First-principles data

| crystal | symmetry | case | functional | remark | result |
|---|---|---|---|---|---|
| AgZn2AlSe4 | I-42m, #121 | - | GGA-PBEsol | - | m_h* (harmonic average over directions) 0.270 m_0; polycrystalline shear modulus in the Voigt-Reuss-Hill approximation 23.54 GPa; Hill-averaged Young's modulus 62.87 GPa; elastic tensor component C11 83.95 GPa; elastic tensor component C12 53.46 GPa |
| MgSn3O4 | C2/m, #12 | nanosheet, 2-layer-thick film | rVV10 | - | m_h* (harmonic average over directions) 1.571 m_0 |
| ZrMoO5 | C2/c, #15 | - | r²SCAN+D3(BJ) | doubtful | m_h* (harmonic average over directions) 0.623 m_0 |
| ZrAuGa | F-43m | - | r2SCAN meta-GGA | - | m_h* (harmonic average over directions) 0.557 m_0 |
| Cs2SnBr4I2 | I4/mmm, #139 | - | GGA-PBEsol | doubtful | m_h* (harmonic average over directions) 0.886 m_0 |
| In2SiS3 | P-1, #2 | - | r²SCAN+rVV10 | - | m_h* (harmonic average over directions) 0.556 m_0 |
| LiH2N | C2/c | - | r²SCAN+D3(BJ) | - | m_h* (harmonic average over directions) 1.213 m_0 |
| zinc metavanadate | Amm2, #38 | - | OFR2 | doubtful | m_h* (harmonic average over directions) 1.711 m_0 |